| Crystal | Space group | Theory | Ni–Ni nearest-neighbor distance [Å] | Minimum Ni–Zn interatomic distance [Å] | Minimum Y–Ni interatomic distance [Å] |
|---|---|---|---|---|---|
| Y2Ni2Zn | C2/c | DFT-r2SCAN | 2.38 | 2.55 | 2.82 |